{"formula": "LiGe2As3", "sg": "Cc", "xc": "r2SCAN+D4, averaged at 300 K", "⟨mh*⟩ [m_0]": 0.29}